DFT results

DFT (PBEsol) predicts that a monoclinic Ru₅Rh(010) slab (Cm) (4.0 Å film) has an E_surf of 3.5 J m⁻². MACE-MPA-0 (machine-learned potential) predicts that an orthorhombic LuSeO₃Cl(010) slab (Pnma) (6.8 Å film) has an E_surf of 0.4 J m⁻². hybrid DFT (HSE06) predicts that an inverse perovskite Ba₃GeO(001) slab (Pnma) (3.7 Å film) has an E_surf of 0.5 J m⁻². HISS predicts that a tetragonal SrAg₂SbAs(100) slab (P4/nmm) (9.2 Å film) (remark: doubtful: it includes the strain energy of another functional's geometry) has an E_surf of 0.6 J m⁻².